Relaxed structures from a DFT study of a C vacancy near the interface of nitrided SiO2 on the polar faces of 4H-SiC

They can include metastable forms and reference structures, such as a clean host or a free molecule. Learned potentials proposed many of the starting structures, and made any amorphous part.

A periodic cell (C82H3N13O62Si122, charge -4), relaxed in r2SCAN:
282
Lattice="11.0972 0 0 -0.4268 11.089 0 -0.4669 -0.38 26.8402" pbc="T T T"
C 8.007 0.712 0.557
C 2.042 2.057 0.734
C 3.334 7.285 0.735
C 0.224 7.953 0.721
C 10.146 2.938 0.816
C 6.348 6.5 0.771
N 5.419 9.637 0.831
N 5.019 1.413 0.925
C 1.236 5.06 0.889
N 8.377 8.784 0.901
N 2.463 10.251 0.948
N 10.554 10.966 0.911
N 7.118 3.605 0.975
N 4.208 4.295 0.991
N 9.272 5.82 1.002
Si 9.741 1.127 1.332
Si 10.039 9.277 1.328
Si 7.072 9.991 1.288
Si 1.598 0.304 1.387
Si 6.688 1.914 1.371
Si 3.786 2.61 1.392
Si 8.782 4.146 1.449
Si 8.021 7.071 1.434
Si 2.05 8.532 1.363
Si 4.178 10.749 1.381
Si 0.782 3.341 1.451
Si 5.86 4.803 1.47
Si 2.982 5.557 1.468
Si -0.146 6.25 1.493
Si 5.042 7.82 1.627
C 9.696 1.128 3.232
C 1.971 8.5 3.247
C 10.119 9.241 3.234
C 7.14 10.044 3.192
C 1.582 0.374 3.271
C 6.717 1.848 3.259
C 3.711 2.597 3.283
C 0.755 3.325 3.314
C 8.846 4.079 3.317
C 5.873 4.797 3.326
C 2.883 5.558 3.326
C -0.108 6.285 3.343
C 8 7.04 3.297
C 4.139 10.76 3.259
Si 6.443 8.203 3.692
Si 3.884 8.861 3.735
Si 4.657 6.262 3.799
Si 8.809 10.466 3.84
Si 6.277 0.114 3.858
Si 3.305 0.857 3.888
Si 0.306 1.599 3.883
Si 8.409 2.345 3.883
Si 5.435 3.098 3.897
Si 2.471 3.852 3.918
Si 10.557 4.561 3.921
Si 7.551 5.335 3.91
Si 1.618 6.792 3.899
Si 9.673 7.531 3.904
Si 0.732 9.72 3.873
C 6.276 0.126 5.786
C 3.29 0.869 5.8
C 0.3 1.601 5.793
C 8.414 2.344 5.795
C 5.434 3.08 5.803
C 2.448 3.825 5.817
C 10.553 4.563 5.817
C 7.559 5.317 5.812
C 4.581 6.043 5.816
C 1.594 6.787 5.812
C 9.692 7.531 5.807
C 6.694 8.269 5.782
C 3.709 9.002 5.793
C 0.724 9.733 5.788
C 8.835 10.473 5.766
Si 1.587 0.36 6.384
Si 9.687 1.097 6.38
Si 6.703 1.842 6.397
Si 3.731 2.592 6.398
Si 0.742 3.331 6.398
Si 8.829 4.083 6.391
Si 5.836 4.827 6.392
Si 2.901 5.561 6.391
Si -0.118 6.306 6.394
Si 7.961 7.062 6.384
Si 4.995 7.774 6.37
Si 2.032 8.518 6.392
Si 10.116 9.251 6.394
Si 7.12 9.961 6.368
Si 4.136 10.699 6.38
C 1.585 0.36 8.291
C 9.69 1.098 8.285
C 6.709 1.856 8.316
C 3.735 2.597 8.304
C 0.737 3.33 8.306
C 8.83 4.08 8.289
C 5.854 4.813 8.323
C 2.874 5.557 8.309
C -0.133 6.302 8.299
C 7.982 7.034 8.323
C 4.992 7.771 8.327
C 2.003 8.503 8.335
C 10.118 9.253 8.317
C 7.125 9.99 8.311
C 4.144 10.725 8.323
Si -0.116 -0.114 8.921
Si 7.983 0.617 8.92
Si 5 1.357 8.927
Si 2.038 2.073 8.879
Si 10.094 2.831 8.859
Si 7.13 3.588 8.921
Si 4.147 4.326 8.93
Si 1.166 5.093 8.883
Si 9.264 5.801 8.917
Si 6.269 6.543 8.927
Si 3.292 7.275 8.94
Si 0.295 8.016 8.937
Si 8.406 8.763 8.921
Si 5.42 9.485 8.929
Si 2.436 10.225 8.935
C 10.087 2.83 10.728
C 7.989 0.628 10.843
C 4.994 1.362 10.848
C 2.045 2.064 10.761
C 7.14 3.59 10.842
C 1.163 5.1 10.766
C 9.271 5.794 10.846
C 8.414 8.773 10.844
C -0.11 -0.102 10.85
C 4.147 4.323 10.868
C 6.275 6.54 10.853
C 3.278 7.266 10.878
C 0.277 8.012 10.874
C 5.414 9.48 10.86
C 2.423 10.223 10.877
Si 0.732 3.329 11.151
Si 9.707 1.138 11.431
Si 6.702 1.867 11.436
Si 8.864 4.059 11.43
Si 7.989 7.042 11.43
Si 7.119 9.993 11.447
Si 1.591 0.388 11.49
Si 3.707 2.595 11.455
Si 5.866 4.818 11.469
Si 2.845 5.537 11.481
Si -0.123 6.271 11.48
Si 4.986 7.747 11.484
Si 1.984 8.49 11.482
Si 10.116 9.274 11.468
Si 4.14 10.721 11.456
C 0.734 3.322 12.885
C 9.725 1.166 13.348
C 6.684 1.878 13.323
C 7.999 7.053 13.314
C 3.688 2.606 13.386
C 8.9 4.046 13.371
C 5.904 4.827 13.407
C 2.824 5.498 13.443
C 4.968 7.718 13.431
C 1.966 8.481 13.39
C 10.112 9.308 13.4
C 7.111 10.004 13.354
C 4.135 10.707 13.367
C 1.591 0.413 13.51
C -0.13 6.248 13.46
Si 6.254 0.153 13.944
Si 0.357 1.832 13.907
Si 8.407 2.354 13.928
Si 2.213 3.732 13.896
Si -0.376 4.378 13.903
Si 7.661 5.326 13.927
Si 3.684 8.978 13.936
Si 8.805 10.549 13.948
Si 3.332 0.883 14.01
Si 5.422 3.122 13.988
Si 9.677 7.578 13.957
Si 6.698 8.259 13.974
Si 4.551 5.96 14.056
Si 1.565 6.727 14.085
Si 0.717 9.743 14.072
C 0.733 3.298 15.208
H 6.716 8.252 15.459
O 3.636 0.964 15.648
O 8.386 2.188 15.579
O 7.947 5.45 15.555
O 3.489 8.937 15.571
O 8.555 10.732 15.596
N 6.299 0.401 15.702
O 4.549 5.679 15.712
N 9.509 7.775 15.682
N 5.378 3.098 15.764
N 0.737 9.432 15.838
N 1.625 6.793 15.882
Si 7.921 0.749 16.194
Si 5.058 1.459 16.294
H 0.717 3.275 16.299
Si 2.131 8.436 16.299
Si 8.979 6.326 16.437
Si 5.01 4.489 16.732
O 10.343 5.448 16.741
Si -0.621 8.776 16.706
Si 0.604 6.261 17.194
O 6.116 5.17 17.726
O 0.025 7.69 17.744
O 7.915 0.863 17.777
O 3.918 3.926 17.843
O 8.206 6.788 17.756
O 2.587 8.425 17.834
O 9.757 9.687 17.842
O 4.907 1.508 17.916
Si 6.864 6.352 18.529
O 1.154 5.659 18.623
O 5.938 7.675 18.704
O 0.273 0.654 18.819
Si 3.997 2.579 18.757
O 2.507 1.984 18.95
Si 10.006 10.473 19.227
Si 7.613 0.386 19.281
O 6.02 10.339 19.323
Si 2.456 8.854 19.37
O 2.067 10.425 19.378
Si 1.711 0.744 19.57
O 8.996 -0.243 19.79
Si 5.529 8.839 19.762
O 7.425 5.811 19.934
Si 0.666 6.373 20.044
O 3.937 8.781 20.004
O 7.401 1.739 20.128
O 10.12 6.216 20.101
O 1.418 7.838 20.099
O 4.616 2.78 20.221
O -0.376 9.827 20.566
Si 8.791 5.521 20.763
O 8.906 3.889 20.85
O 1.399 0.888 21.161
O 6.229 8.455 21.151
Si 7.896 2.709 21.347
O 1.154 5.648 21.4
Si 5.106 2.603 21.759
Si 0.205 10.695 21.847
O 6.523 3.391 21.886
O 7.603 10.424 22.149
O 5.452 1.068 22.16
O 8.563 6.137 22.215
O 8.632 1.833 22.485
Si 6.617 9.206 22.525
O 3.94 3.098 22.729
O 10.508 0.069 22.762
O 1.269 9.934 22.785
Si 8.95 0.332 23.028
Si 1.28 5.799 23.021
O 5.321 9.815 23.252
O 2.332 6.954 23.389
O 7.37 8.158 23.44
O 1.829 4.378 23.527
Si 7.721 6.59 23.515
Si 5.294 0.242 23.562
O 6.379 5.71 23.632
O -0.115 6.131 23.742
O 3.725 0.231 23.843
Si 3.168 3.657 24.047
Si 2.048 10.36 24.172
O 8.597 -0.007 24.569
O 4.57 7.29 24.617
O 4.216 4.654 24.735
O 6.162 0.885 24.769
Si 5.295 5.857 24.844
O 8.635 6.501 24.806
Si 2.977 7.495 24.795
O 2.595 9.052 24.885
O 2.633 2.517 25.044
O 1.508 0.136 25.108
Si 10.129 6.04 25.141
O -0.047 2.141 25.212
O 8.305 2.348 25.326
O 10 4.445 25.431
Si 7.612 0.865 25.572
Si 1.425 1.645 25.724
Si 9.751 2.9 25.858
O 2.46 6.661 26.057
O -0.32 7.158 26.128
O 6.147 5.83 26.179
H 0.82 4.693 26.639

A periodic cell (C82H3N13O62Si122, charge -4), relaxed in r2SCAN:
282
Lattice="11.0972 0 0 -0.4268 11.089 0 -0.4669 -0.38 26.8402" pbc="T T T"
C 7.995 0.748 0.551
C 3.258 7.292 0.586
C 2.023 2.079 0.723
C 0.202 7.974 0.691
N 5.436 9.653 0.75
C 10.116 2.975 0.812
C 6.292 6.583 0.787
N 5.013 1.428 0.901
C 1.195 5.081 0.871
N 8.374 8.82 0.886
N 2.462 10.267 0.921
N 10.547 10.993 0.902
N 7.075 3.668 0.982
N 4.181 4.311 0.976
N 9.22 5.865 1.012
Si 9.736 1.164 1.33
Si 4.922 7.956 1.277
Si 2.016 8.548 1.327
Si 10.047 9.305 1.318
Si 7.1 10.045 1.255
Si 1.595 0.324 1.378
Si 6.674 1.953 1.367
Si 3.767 2.612 1.382
Si 0.756 3.356 1.444
Si 2.936 5.548 1.435
Si 8.007 7.127 1.433
Si 4.17 10.778 1.365
Si 8.753 4.18 1.457
Si 5.813 4.845 1.468
Si -0.179 6.28 1.485
C 9.707 1.164 3.222
C 6.714 1.902 3.248
C 2.038 8.444 3.188
C 10.154 9.25 3.219
C 7.191 10.108 3.173
C 4.21 10.674 3.213
C 1.608 0.364 3.252
C 3.72 2.571 3.269
C 0.734 3.326 3.301
C 8.809 4.124 3.316
C 5.806 4.918 3.325
C 2.825 5.513 3.295
C -0.151 6.295 3.329
C 7.918 7.116 3.296
Si 4.136 8.587 3.656
Si 8.872 10.511 3.845
Si 6.293 0.155 3.855
Si 3.347 0.793 3.874
Si 0.325 1.594 3.887
Si 8.413 2.377 3.89
Si 5.418 3.138 3.904
Si 2.449 3.806 3.915
Si 10.538 4.571 3.929
Si 7.517 5.384 3.937
Si 1.588 6.784 3.889
Si 9.66 7.562 3.909
Si 6.611 8.419 3.911
Si 0.803 9.698 3.856
Si 4.461 6.175 3.981
C 6.311 0.132 5.771
C 3.328 0.845 5.778
C 0.33 1.597 5.78
C 8.436 2.353 5.788
C 5.453 3.088 5.795
C 2.464 3.815 5.802
C 10.565 4.565 5.808
C 7.567 5.331 5.821
C 1.61 6.773 5.792
C 9.71 7.535 5.8
C 6.745 8.288 5.834
C 3.78 8.955 5.757
C 0.771 9.718 5.762
C 8.871 10.483 5.756
C 4.586 6.026 5.871
Si 1.618 0.351 6.386
Si 9.718 1.108 6.395
Si 6.727 1.848 6.407
Si 3.749 2.577 6.404
Si 0.755 3.326 6.405
Si 8.847 4.087 6.411
Si 5.861 4.814 6.442
Si 2.89 5.543 6.435
Si -0.1 6.302 6.409
Si 8.003 7.058 6.438
Si 5.024 7.77 6.439
Si 2.083 8.498 6.378
Si 10.156 9.257 6.401
Si 7.163 9.996 6.413
Si 4.177 10.671 6.374
C 1.609 0.355 8.278
C 9.713 1.101 8.283
C 6.729 1.855 8.307
C 3.752 2.59 8.293
C 0.754 3.328 8.291
C 8.849 4.082 8.291
C 5.873 4.808 8.335
C 2.887 5.547 8.32
C -0.111 6.299 8.296
C 8.008 7.035 8.336
C 5.024 7.762 8.343
C 2.034 8.498 8.307
C 10.146 9.254 8.306
C 7.155 9.995 8.314
C 4.169 10.712 8.303
Si -0.091 -0.113 8.94
Si 8.007 0.622 8.941
Si 5.02 1.349 8.934
Si 2.05 2.072 8.893
Si 10.119 2.833 8.88
Si 7.152 3.582 8.946
Si 1.179 5.08 8.912
Si 9.291 5.798 8.947
Si 0.324 8.017 8.946
Si 8.437 8.768 8.945
Si 2.458 10.216 8.943
Si 4.163 4.315 8.958
Si 6.296 6.537 8.961
Si 3.312 7.273 8.963
Si 5.445 9.486 8.954
C 10.111 2.833 10.736
C 8.005 0.623 10.836
C 5.015 1.357 10.834
C 2.055 2.069 10.759
C 7.157 3.589 10.842
C 1.176 5.092 10.78
C 8.433 8.774 10.845
C -0.089 -0.1 10.852
C 4.162 4.316 10.873
C 9.292 5.791 10.851
C 6.296 6.537 10.861
C 3.299 7.261 10.872
C 0.301 8.014 10.862
C 5.434 9.481 10.862
C 2.441 10.211 10.859
Si 0.749 3.324 11.2
Si 6.723 1.862 11.447
Si 8.015 7.04 11.449
Si 1.63 0.394 11.517
Si 9.72 1.146 11.45
Si 3.713 2.577 11.477
Si 8.886 4.049 11.459
Si 5.882 4.81 11.484
Si 2.855 5.536 11.504
Si -0.098 6.273 11.505
Si 4.999 7.748 11.497
Si 2.005 8.485 11.492
Si 10.142 9.271 11.482
Si 7.137 9.995 11.459
Si 4.147 10.721 11.47
C 0.752 3.301 12.933
C 9.732 1.166 13.344
C 6.692 1.872 13.324
C 8.014 7.052 13.322
C 3.701 2.602 13.385
C 8.917 4.045 13.385
C 5.918 4.819 13.408
C 2.84 5.497 13.438
C 4.987 7.71 13.427
C 1.98 8.482 13.396
C 10.133 9.306 13.405
C 7.135 10.002 13.357
C 4.158 10.694 13.369
C 1.618 0.409 13.495
C -0.112 6.242 13.458
Si 6.266 0.145 13.948
Si 8.419 2.349 13.911
Si 2.242 3.728 13.946
Si -0.358 4.371 13.935
Si 7.673 5.322 13.931
Si 9.699 7.574 13.947
Si 3.704 8.972 13.932
Si 3.351 0.877 13.98
Si 0.366 1.793 13.976
Si 5.426 3.114 13.988
Si 6.714 8.257 13.977
Si 8.834 10.554 13.962
Si 4.564 5.955 14.052
Si 1.58 6.721 14.069
Si 0.73 9.758 14.082
C 0.754 3.287 15.253
H 6.725 8.249 15.462
O 3.639 0.953 15.636
O 8.389 2.189 15.57
O 7.932 5.453 15.566
O 3.513 8.909 15.572
O 8.549 10.724 15.609
N 6.306 0.395 15.708
O 4.572 5.694 15.715
N 9.53 7.767 15.681
N 5.387 3.094 15.768
N 0.763 9.422 15.85
N 1.63 6.777 15.881
Si 7.926 0.755 16.185
Si 5.056 1.451 16.279
H 0.739 3.271 16.345
Si 2.15 8.414 16.291
Si 8.976 6.327 16.433
Si 5.008 4.487 16.72
Si -0.6 8.768 16.701
O 10.328 5.444 16.772
Si 0.603 6.25 17.179
O 6.103 5.162 17.739
O 7.923 0.881 17.777
O 3.91 3.928 17.836
O 8.194 6.8 17.751
O 0.039 7.682 17.752
O 2.608 8.397 17.834
O 9.765 9.673 17.843
O 4.899 1.503 17.911
Si 6.85 6.36 18.511
O 1.147 5.646 18.619
Si 3.985 2.577 18.732
O 5.918 7.681 18.698
O 0.243 0.664 18.835
O 2.496 1.98 18.941
Si 9.988 10.467 19.218
Si 7.605 0.388 19.262
O 6.002 10.351 19.316
Si 2.447 8.846 19.354
O 2.032 10.412 19.355
Si 1.697 0.741 19.549
Si 5.51 8.85 19.743
O 8.974 -0.262 19.79
O 7.404 5.834 19.933
Si 0.651 6.376 20.014
O 3.922 8.801 20.016
O 7.392 1.731 20.136
O 10.103 6.235 20.107
O 1.417 7.832 20.107
O 4.59 2.782 20.213
O -0.397 9.825 20.57
Si 8.77 5.536 20.745
O 8.888 3.903 20.847
O 6.215 8.472 21.14
O 1.407 0.882 21.152
Si 7.883 2.718 21.334
O 1.126 5.626 21.374
Si 5.087 2.614 21.739
Si 0.192 10.703 21.829
O 6.507 3.394 21.882
O 5.415 1.079 22.162
O 8.533 6.138 22.213
O 7.588 10.44 22.165
O 8.618 1.856 22.491
Si 6.595 9.221 22.508
O 3.94 3.126 22.733
O 10.503 0.091 22.756
O 1.246 9.943 22.789
Si 8.946 0.354 23.017
Si 1.244 5.796 22.979
O 5.3 9.824 23.249
O 2.283 6.972 23.341
O 7.328 8.168 23.439
O 1.818 4.403 23.533
Si 7.697 6.606 23.5
Si 5.273 0.251 23.556
O 6.359 5.718 23.663
O -0.142 6.133 23.721
O 3.71 0.23 23.877
Si 3.157 3.674 24.039
Si 2.014 10.375 24.168
O 8.605 0.028 24.572
O 4.515 7.311 24.594
Si 2.919 7.509 24.733
O 6.148 0.891 24.766
O 4.196 4.669 24.761
Si 5.255 5.888 24.837
O 8.607 6.526 24.8
O 2.531 9.053 24.895
O 2.614 2.537 25.04
O 1.477 0.157 25.107
Si 10.103 6.063 25.113
O -0.073 2.172 25.211
O 8.27 2.383 25.331
O 9.965 4.477 25.441
Si 7.6 0.888 25.552
Si 1.4 1.669 25.71
Si 9.723 2.929 25.852
O 2.411 6.641 25.995
O -0.342 7.178 26.103
O 6.072 5.953 26.205
H 0.77 4.708 26.621

A periodic cell (C82H3N13O62Si122, charge -4), relaxed in r2SCAN:
282
Lattice="11.0972 0 0 -0.4268 11.089 0 -0.4669 -0.38 26.8402" pbc="T T T"
C 8.04 0.761 0.555
C 2.068 2.092 0.731
C 6.412 6.52 0.678
C 0.271 7.986 0.699
C 10.188 2.984 0.816
N 5.452 9.696 0.792
N 5.049 1.457 0.934
C 1.3 5.127 0.908
N 8.415 8.828 0.892
N 10.587 11.004 0.919
N 7.155 3.644 0.988
N 4.246 4.341 0.993
N 9.315 5.848 1.006
C 3.492 7.381 0.96
N 2.504 10.302 0.957
Si 9.775 1.172 1.327
Si 5.197 7.92 1.303
Si 2.151 8.549 1.339
Si 10.085 9.309 1.315
Si 7.125 10.053 1.282
Si 1.626 0.344 1.387
Si 6.723 1.953 1.371
Si 3.803 2.661 1.378
Si 0.828 3.398 1.441
Si 8.828 4.181 1.446
Si 5.892 4.827 1.449
Si 3.051 5.668 1.447
Si 8.067 7.098 1.399
Si 4.19 10.813 1.358
Si -0.101 6.293 1.477
C 9.7 1.149 3.233
C 10.132 9.264 3.23
C 7.104 10.052 3.165
C 1.59 0.411 3.277
C 6.738 1.88 3.263
C 3.722 2.644 3.282
C 0.781 3.372 3.316
C 8.873 4.107 3.319
C 5.901 4.788 3.323
C 2.954 5.622 3.347
C -0.091 6.335 3.342
C 7.942 7.061 3.261
C 2.035 8.561 3.273
C 4.146 10.842 3.257
Si 6.162 8.117 3.53
Si 8.791 10.471 3.826
Si 6.297 0.152 3.854
Si 3.298 0.922 3.89
Si 0.313 1.635 3.884
Si 8.428 2.376 3.886
Si 5.45 3.101 3.899
Si 2.494 3.9 3.925
Si 10.579 4.603 3.92
Si 7.574 5.355 3.903
Si 1.648 6.844 3.912
Si 9.639 7.561 3.889
Si 3.841 9.077 3.894
Si 0.741 9.758 3.884
Si 4.722 6.123 3.959
C 6.271 0.154 5.787
C 3.287 0.901 5.807
C 0.295 1.627 5.795
C 8.415 2.369 5.798
C 5.436 3.102 5.81
C 2.446 3.851 5.828
C 10.555 4.592 5.818
C 7.556 5.334 5.811
C 1.593 6.819 5.828
C 9.67 7.556 5.801
C 6.638 8.275 5.778
C 3.694 9.045 5.842
C 0.713 9.763 5.801
C 8.817 10.489 5.76
C 4.577 6.049 5.877
Si 1.579 0.39 6.394
Si 9.68 1.114 6.379
Si 6.707 1.865 6.405
Si 3.729 2.621 6.411
Si 0.736 3.354 6.405
Si 8.832 4.106 6.395
Si 5.852 4.833 6.429
Si 2.878 5.578 6.426
Si -0.132 6.335 6.397
Si 7.931 7.084 6.372
Si 4.987 7.797 6.421
Si 2.005 8.546 6.425
Si 10.099 9.274 6.394
Si 7.095 9.968 6.354
Si 4.137 10.75 6.414
C 1.579 0.384 8.298
C 9.683 1.116 8.284
C 6.704 1.875 8.323
C 3.73 2.62 8.313
C 0.729 3.352 8.311
C 8.825 4.102 8.293
C 5.851 4.829 8.342
C 2.864 5.577 8.329
C -0.142 6.326 8.302
C 7.969 7.056 8.32
C 10.107 9.274 8.318
C 7.115 10.005 8.307
C 4.136 10.751 8.339
C 4.973 7.789 8.352
C 1.992 8.528 8.352
Si -0.125 -0.094 8.927
Si 7.977 0.632 8.923
Si 4.995 1.382 8.943
Si 2.03 2.096 8.89
Si 10.086 2.85 8.865
Si 7.13 3.604 8.938
Si 1.152 5.112 8.896
Si 9.254 5.824 8.923
Si 6.263 6.563 8.944
Si 0.28 8.038 8.949
Si 8.396 8.782 8.926
Si 5.413 9.506 8.945
Si 4.14 4.345 8.951
Si 3.277 7.295 8.966
Si 2.426 10.251 8.953
C 10.078 2.847 10.731
C 7.981 0.644 10.845
C 2.037 2.083 10.768
C 1.153 5.118 10.774
C 9.263 5.812 10.85
C 8.405 8.79 10.846
C -0.117 -0.085 10.853
C 4.987 1.381 10.857
C 7.134 3.607 10.852
C 4.139 4.342 10.88
C 6.267 6.556 10.862
C 3.267 7.283 10.892
C 0.268 8.03 10.88
C 5.406 9.497 10.868
C 2.415 10.242 10.886
Si 0.723 3.347 11.161
Si 9.7 1.154 11.438
Si 6.696 1.883 11.447
Si 8.858 4.076 11.443
Si 7.981 7.059 11.441
Si 1.581 0.406 11.502
Si 3.698 2.613 11.469
Si 5.859 4.834 11.486
Si 2.834 5.554 11.499
Si -0.133 6.289 11.493
Si 4.977 7.763 11.5
Si 1.974 8.507 11.498
Si 10.108 9.292 11.477
Si 7.112 10.009 11.455
Si 4.133 10.737 11.468
C 0.724 3.338 12.893
C 6.677 1.891 13.328
C 7.991 7.068 13.318
C 9.717 1.181 13.352
C 3.679 2.621 13.392
C 8.893 4.06 13.38
C 5.896 4.84 13.417
C 4.959 7.73 13.441
C 1.958 8.495 13.395
C 10.106 9.323 13.402
C 7.105 10.017 13.355
C 4.128 10.72 13.371
C 1.583 0.427 13.513
C 2.813 5.512 13.451
C -0.139 6.263 13.466
Si 0.349 1.848 13.913
Si 8.398 2.366 13.941
Si 2.203 3.746 13.906
Si -0.384 4.394 13.916
Si 7.654 5.343 13.94
Si 3.674 8.99 13.948
Si 6.249 0.165 13.95
Si 3.325 0.895 14.017
Si 5.415 3.134 14.001
Si 9.668 7.595 13.969
Si 6.691 8.273 13.983
Si 8.798 10.562 13.953
Si 4.54 5.968 14.074
Si 1.555 6.742 14.105
Si 0.712 9.755 14.085
C 0.724 3.311 15.216
H 6.709 8.27 15.466
O 3.629 0.971 15.648
O 8.379 2.193 15.588
O 7.942 5.472 15.559
O 3.479 8.947 15.576
O 8.551 10.743 15.596
N 6.296 0.405 15.7
O 4.527 5.668 15.721
N 9.494 7.799 15.684
N 5.372 3.1 15.77
N 0.735 9.444 15.839
N 1.617 6.803 15.891
Si 7.915 0.751 16.206
Si 5.053 1.458 16.299
H 0.708 3.287 16.305
Si 2.126 8.442 16.322
Si 8.967 6.352 16.453
O 10.331 5.471 16.735
Si -0.626 8.794 16.711
Si 5.005 4.487 16.753
Si 0.595 6.27 17.222
O 6.119 5.183 17.712
O 0.02 7.709 17.736
O 7.904 0.848 17.786
O 8.179 6.823 17.755
O 2.598 8.426 17.845
O 9.761 9.71 17.839
O 4.911 1.486 17.913
O 3.942 3.907 17.876
Si 6.853 6.357 18.546
O 1.137 5.659 18.631
O 5.913 7.663 18.741
O 0.26 0.666 18.837
Si 4.007 2.546 18.778
O 2.509 1.969 18.936
Si 10.008 10.473 19.244
Si 7.604 0.355 19.291
O 6.004 10.32 19.327
Si 2.435 8.836 19.395
O 2.048 10.414 19.369
Si 1.709 0.739 19.575
Si 5.507 8.83 19.799
O 8.555 10.806 19.791
O 7.414 5.786 19.929
O 3.917 8.783 20.032
O 7.399 1.701 20.143
O 10.083 6.213 20.056
Si 0.65 6.34 20.1
O 1.377 7.831 20.08
O 4.644 2.677 20.238
O -0.373 9.838 20.581
Si 8.793 5.494 20.749
O 8.888 3.858 20.812
O 1.417 0.89 21.165
O 6.225 8.47 21.187
Si 7.909 2.681 21.349
O 1.068 5.618 21.433
Si 5.127 2.47 21.778
O 6.522 3.295 21.929
Si 0.232 10.698 21.859
O 5.456 0.923 22.177
O 8.529 6.059 22.212
O 7.634 10.426 22.174
O 8.679 1.83 22.483
Si 6.681 9.185 22.558
O 10.544 0.063 22.791
O 3.967 2.9 22.759
O 1.3 9.951 22.793
O 2.459 7.126 22.869
Si 8.989 0.336 23.037
Si 1.388 5.854 23.127
O 1.907 4.294 23.253
O 7.497 8.147 23.429
O 5.421 9.744 23.381
Si 7.744 6.556 23.522
Si 5.324 0.162 23.622
O 6.331 5.784 23.612
O -0.168 6.178 23.609
O 3.781 0.061 23.999
Si 3.151 3.61 23.97
Si 2.03 10.258 24.231
Si 2.807 7.351 24.471
O 8.637 0.034 24.59
O 4.269 4.528 24.677
O 4.4 7.183 24.74
O 6.189 0.905 24.783
Si 5.237 5.805 24.818
O 8.649 6.404 24.817
O 1.906 6.114 24.926
O 2.388 8.86 24.912
O 2.596 2.515 25.02
Si 10.212 6.071 25.066
O 1.522 0.093 25.158
O -0.06 2.088 25.219
O 8.326 2.409 25.338
O 10.136 4.471 25.443
Si 7.643 0.917 25.559
Si 1.428 1.627 25.707
Si 9.794 2.943 25.843
O 6.15 5.757 26.133
O -0.333 7.213 26.114
H 0.902 4.786 26.658
